Simulation summary

We ran SevenNet-l3i5 (machine-learned potential) on UCo2Ge2 (I4/mmm, #139) (ε_biax = +0.8% in the (001) plane) (remark: without LO-TO splitting) and found that its top zone-centre optical mode is 275 cm⁻¹.
When Sr2MgHg3 (Cm, #8) is calculated with MACE-MPA-0 (machine-learned potential) (remark: without LO-TO splitting), the top zone-centre optical mode is 197 cm⁻¹.
We ran HSE06 hybrid DFT on La4SbTe3 (Cmmm, #65) (remark: without LO-TO splitting) and found that its top zone-centre optical mode is 156 cm⁻¹.
We ran PET-OMat-S (machine-learned potential) on GaBP2 (R3m, #160) (remark: without LO-TO splitting) and found that its top zone-centre optical mode is 747 cm⁻¹.
We ran MACE-MPA-0 (machine-learned potential) on hexagonal La2O2S (P-3m1) (+4.5% biaxial strain in the (0001) plane, other dimensions held) (remark: without LO-TO splitting) and found that its top zone-centre optical mode is 391 cm⁻¹.
We ran PET-OMat-S (machine-learned potential) on ZrGeSi4N8 (I-4, #82) (remark: without LO-TO splitting) and found that its top zone-centre optical mode is 912 cm⁻¹.
When Fe9Co2Mn (P4/mmm, #123) is calculated with SevenNet-0 (machine-learned potential) (remark: without LO-TO splitting), the top zone-centre optical mode is 291 cm⁻¹.
When lanthanum scandate (LaScO3) (P3m1, #156) (lattice parameters set to LaYO3 values) is calculated with MACE-MPA-0 (machine-learned potential) (remark: without LO-TO splitting), the top zone-centre optical mode is 574 cm⁻¹.
We ran SevenNet-0 (machine-learned potential) on KCs3I4 (Cmmm, #65) (remark: without LO-TO splitting) and found that its top zone-centre optical mode is 80 cm⁻¹.
We ran MACE-MPA-0 (machine-learned potential) on IrCu6 (Fmmm, #69) (remark: without LO-TO splitting) and found that its top zone-centre optical mode is 239 cm⁻¹.
We ran SevenNet-l3i5 (machine-learned potential) on PbZn2O3 (Immm, #71) (remark: without LO-TO splitting) and found that its top zone-centre optical mode is 486 cm⁻¹.
We ran SevenNet-l3i5 (machine-learned potential) on Ca4SnGeS6 (C2/m) (remark: without LO-TO splitting) and found that its top zone-centre optical mode is 241 cm⁻¹.